Simulation summary

Calculations on the In(Sr) defect in SRO (space group I4/mcm) (1 in every 8 substituted) with HSE06 hybrid DFT yield a net spin moment of the cell of 15 μB and a largest spin moment on one atom of 1.207 μB.